monoclinic Mg₃Ti₃In₂ (Pm, monoclinic)
functional: r2SCAN
nearest neighbours (Ti–Ti): 2.89 Å
nearest neighbours (Ti–In): 2.95 Å
nearest neighbours (Mg–Ti): 2.97 Å
nearest neighbours (Mg–Mg): 2.98 Å

tetragonal MoRh₆Pd (P4/mmm, tetragonal)
functional: r2SCAN
mean Bader charge (Mo): 1.09 e
mean Bader charge (Rh): -0.16 e
mean Bader charge (Pd): -0.10 e

tetragonal Sr₃AlSbO₇ (I4mm, tetragonal)
functional: r2SCAN
electrons per atom (filled shells, Al 3p): 0.7
band centre from the valence band top (filled shells, Al 3p): -3.65 eV
electrons per atom (filled shells, Sb 5s): 0.6
band centre from the valence band top (filled shells, Sb 5s): -9.58 eV
electrons per atom (filled shells, Sb 5p): 1.0
band centre from the valence band top (filled shells, Sb 5p): -6.41 eV

tetragonal La₂Pt₄Zn₃Ge (P-4m2, tetragonal)
functional: r2SCAN
nearest neighbours (Pt–Zn): 2.49 Å
nearest neighbours (Pt–Ge): 2.52 Å
nearest neighbours (La–Pt): 3.23 Å